{"compound": "SiSn", "space_group": "P63mc", "system": "+2% biaxial strain in the (0001) plane", "method": "GFN1-xTB (tight binding)", "remark": "without LO-TO splitting", "highest zone-center phonon [cm-1]": 353}
{"compound": "Ta₃P₅", "space_group": "Cmcm, #63", "system": "under biaxial strain of +1.5% in the (010) plane", "method": "r2SCAN", "volume [Å³/atom]": 19}